DFT results

When SiS2OF6 [P1] is calculated with r2SCAN+D4, the formation energy is -2.19 eV/atom. When Zr4Lu4O3 [I4/mmm] (spin-paired calculation) is calculated with DFT-r2SCAN, the shear modulus is 49 GPa and the Young's modulus is 128 GPa. We ran r2SCAN+U on Ni9Si2O15 [P1] and found that its volume is 9.9 Å³/atom. When TaAgO3 [Im-3] is calculated with DFT-r2SCAN, the formation energy is -2.23 eV/atom. We ran DFT-r2SCAN on AgK2IO6 [Cmmm] and found that its density is 4.69 g/cm³, its energy above competing phases is 97 meV/atom and its cohesive energy is 3.05 eV/atom. We ran PBE against the same mixture on CuBa2NaO4 [I4/mmm] (compare: mixture) and found that its energy in PBE above the mixture of its competing phases is -28 meV per atom. We ran r2SCAN+U+V on FeMnMgF6 [C2/m] (element: Mn) and found that its mean U by linear response in r2SCAN is 4.45 eV and its mean V to the ligands by linear response in r2SCAN is 1.25 eV. Measurements on CeO2 (Fm-3m) find a density of 7.3 g/cm³ (approximate). When ceria (CeO2) is calculated with DFT-r2SCAN, the density is 7.11 g/cm³ and the cohesive energy is 6.94 eV/atom. When zincblende MgTe is calculated with r2SCAN+rVV10, the bulk modulus is 39 GPa. When Al3PdIr2Hf3 [P-62m] is calculated with DFT-r2SCAN, the density is 11.99 g/cm³, the cohesive energy is 6.30 eV/atom and the states at Fermi level is 0.488 per eV per atom. We ran DFT-PBE on WO2I2 [I4/mmm] and found that its formation energy is -1.25 eV/atom. When LaLiC4 [P4/mmm] is calculated with DFT-r2SCAN, the net magnetic moment is 0.00 μB/atom.